Calculated properties

Mo(110), with half a layer of O in threefold hollows (2×1), one impact of a neutral 50 eV Ar atom, incident at 75° from the normal, on a line that passes 1.74 Å from O 1.1 Å above the top and 1.92 Å from O 1.1 Å above the top, slab at 0 K by r²SCAN molecular dynamics (remark: not checked against measurements; one trajectory, not a mean) → kinetic energy of the reflected Ar 38.74 eV, share of its energy that the reflected Ar keeps 77.5 %, exit angle of the reflected Ar (from the normal) 70 degrees, scattering angle of the reflected Ar (from its incident direction) 35 degrees